{"compound": "ordered Hg0.5Zn0.5Te (100) surface", "space_group": "Pmn21", "system": "6.6 Å thick layer", "method": "HSE06", "calculated Eg [eV]": 1.92}
{"compound": "Ta2MoN3 (110) surface", "space_group": "Pmc21", "system": "8.2 Å thick layer", "method": "WC", "calculated Eg [eV]": 0.00}
{"compound": "SrMg5In2", "space_group": "Immm", "system": "(010) surface, 4.3 Å film", "method": "HSE06", "calculated Eg [eV]": 0.00}
{"compound": "TaV5C4 (100) surface", "space_group": "C2/m", "system": "6.1 Å thick layer", "method": "GGA-PBEsol", "calculated Eg [eV]": 0.00}